DFT-r2SCAN gives a pair made of an aluminum vacancy and a calcium dopant on an aluminum site in corundum (Al2O3) (in its lowest form at each charge) (remark: not checked against measurements) a relaxation volume (charge -3, Fermi level at the valence band top) of 18.1 Å³ and a relaxation volume (charge -3, Fermi level at the conduction band bottom) of -5.7 Å³.
DD-r²SCAN gives a pair made of a zinc vacancy and a silver dopant on a zinc site in cubic ZnS (in its lowest form at each charge) (remark: the pair may not be bound; not checked against measurements) a relaxation volume (charge -3, Fermi level at the valence band top) of 0.7 Å³, a relaxation volume (charge -3, Fermi level at the conduction band bottom) of -28.9 Å³, a slope of the formation energy with tensile biaxial strain in the (001) plane (charge -3, Fermi level at the valence band top, minimum over orientations) of -6 meV/%, a slope of the formation energy with tensile biaxial strain in the (001) plane (charge -3, Fermi level at the valence band top, maximum over orientations) of 4 meV/%, a slope of the formation energy with tensile strain under uniaxial stress along [110] (charge -3, Fermi level at the valence band top, minimum over orientations) of -6 meV/% and a slope of the formation energy with tensile strain under uniaxial stress along [110] (charge -3, Fermi level at the valence band top, maximum over orientations) of 3 meV/%.
DFT-r2SCAN predicts that a pair made of a silicon vacancy and a phosphorus dopant on a silicon site in 3C-SiC (in its lowest form at each charge) (remark: not checked against measurements) has a relaxation volume (charge -1, Fermi level at the valence band top) of -0.1 Å³, a relaxation volume (charge -1, Fermi level at the conduction band bottom) of 0.3 Å³, a slope of the formation energy with tensile biaxial strain in the (001) plane (charge -1, Fermi level at the valence band top, minimum over orientations) of -29 meV/%, a slope of the formation energy with tensile biaxial strain in the (001) plane (charge -1, Fermi level at the valence band top, maximum over orientations) of 18 meV/%, a slope of the formation energy with tensile strain under uniaxial stress along [110] (charge -1, Fermi level at the valence band top, minimum over orientations) of -49 meV/% and a slope of the formation energy with tensile strain under uniaxial stress along [110] (charge -1, Fermi level at the valence band top, maximum over orientations) of 28 meV/%.
DFT-r2SCAN gives the bound F–vacancy pair, with the vacancy on the B site, in hexagonal NbB2 (P6/mmm) (F next to 1 B) (remark: the real crystal is probably full of vacancies, unlike this ideal one; rough, from a coarse k-mesh) a relaxation volume of 7.6 Å³.
DFT-HSE06 predicts that a chromium interstitial in cubic CaF2 (Fm-3m) (in the lowest form on its migration path) (remark: depends on the cell's size; not checked against measurements) has a relaxation volume (charge +1, Fermi level at the valence band top) of 14.0 Å³ and a relaxation volume (charge +1, Fermi level at the conduction band bottom) of 26.2 Å³.
DFT-r2SCAN predicts that a pair made of an yttrium dopant on a hafnium site and a fluorine dopant on an oxygen site in ferroelectric orthorhombic HfO2 (in its lowest form at each charge) (remark: not checked against measurements) has a relaxation volume (charge -2, Fermi level at the valence band top) of 11.4 Å³, a relaxation volume (charge -2, Fermi level at the conduction band bottom) of 7.8 Å³, a slope of the formation energy with tensile biaxial strain in the (001) plane (charge -2, Fermi level at the valence band top) of -113 meV/% and a slope of the formation energy with tensile strain under uniaxial stress along [100] (charge -2, Fermi level at the valence band top) of -1 meV/%.
DFT-r2SCAN gives a pair made of a substitutional boron dopant and a substitutional gold dopant in diamond cubic Si (in its lowest form at each charge) a relaxation volume (charge +1, Fermi level at the valence band top) of -14.7 Å³, a relaxation volume (charge +1, Fermi level at the conduction band bottom) of -17.5 Å³, a slope of the formation energy with tensile biaxial strain in the (001) plane (charge +1, Fermi level at the valence band top) of 112 meV/%, a slope of the formation energy with tensile strain under uniaxial stress along [110] (charge +1, Fermi level at the valence band top, minimum over orientations) of 19 meV/% and a slope of the formation energy with tensile strain under uniaxial stress along [110] (charge +1, Fermi level at the valence band top, maximum over orientations) of 86 meV/%.
DFT-r2SCAN predicts that N on O's site next to N on O's site in MgO (Fm-3m) (in its lowest form at each charge) (remark: not checked against measurements) has a relaxation volume (charge +3, Fermi level at the valence band top) of 22.3 Å³ and a relaxation volume (charge +3, Fermi level at the conduction band bottom) of 51.7 Å³.
DD-r²SCAN predicts that a substitutional rhodium dopant in α-Ge (in its lowest form at each charge) has a relaxation volume (charge +1, Fermi level at the valence band top) of -3.4 Å³, a relaxation volume (charge +1, Fermi level at the conduction band bottom) of 4.3 Å³, a slope of the formation energy with tensile biaxial strain in the (001) plane (charge +1, Fermi level at the valence band top) of 21 meV/% and a slope of the formation energy with tensile strain under uniaxial stress along [110] (charge +1, Fermi level at the valence band top) of 10 meV/%.
DD-r²SCAN gives a pair made of a substitutional sulfur dopant and a substitutional sulfur dopant in diamond (C) (in its lowest form at each charge) a relaxation volume (charge +2, Fermi level at the valence band top) of 17.5 Å³, a relaxation volume (charge +2, Fermi level at the conduction band bottom) of 19.3 Å³, a slope of the formation energy with tensile biaxial strain in the (001) plane (charge +2, Fermi level at the valence band top) of -916 meV/%, a slope of the formation energy with tensile strain under uniaxial stress along [110] (charge +2, Fermi level at the valence band top, minimum over orientations) of -488 meV/% and a slope of the formation energy with tensile strain under uniaxial stress along [110] (charge +2, Fermi level at the valence band top, maximum over orientations) of -418 meV/%.
DD-r²SCAN gives an arsenic dopant on a tellurium site in zinc-blende CdTe (F-43m) (in its lowest form at each charge) (remark: not checked against measurements) a relaxation volume (charge -1, Fermi level at the valence band top) of -16.0 Å³, a relaxation volume (charge -1, Fermi level at the conduction band bottom) of -29.4 Å³, a slope of the formation energy with tensile biaxial strain in the (001) plane (charge -1, Fermi level at the valence band top) of 28 meV/% and a slope of the formation energy with tensile strain under uniaxial stress along [110] (charge -1, Fermi level at the valence band top) of 14 meV/%.
DFT-r2SCAN gives a pair made of a titanium vacancy and a substitutional palladium dopant in α-Ti (in the lowest form on its migration path) (remark: a rival form or path lies close; the same calculation in PBEsol missed its lab check) a relaxation volume of -9.5 Å³.